Simulation summary

La6Mn2InGaS14 (P3, #143), ferromagnetic configuration | hybrid DFT (HSE06) | largest atomic spin magnetic moment 4.506 μ_B
SrRuFeO6 (P-31c, #163) | hybrid DFT (HSE06) | largest atomic spin magnetic moment 2.723 μ_B
Ba2MnO3 (P-3m1, #164), under 8 GPa pressure | DFT (PBEsol) | largest atomic spin magnetic moment 4.274 μ_B
potassium oxopentachloromolybdate(V) (I4mm, #107) | hybrid DFT (HSE06) | largest atomic spin magnetic moment 0.899 μ_B
Zr5Mn4Ru (P4/mmm, #123) | DFT (PBEsol) | largest atomic spin magnetic moment 0.936 μ_B
Cr3Ge5Se2Te6 (Cm, #8) | hybrid DFT (HSE06) | largest atomic spin magnetic moment 3.882 μ_B
C14H24N2NiO15P4 (C2/c, #15), under 2 GPa pressure | r2SCAN+rVV10 | largest atomic spin magnetic moment 1.677 μ_B
TlCoCl3 (P63/mmc), spins parallel | DFT (r2SCAN) | largest atomic spin magnetic moment 2.540 μ_B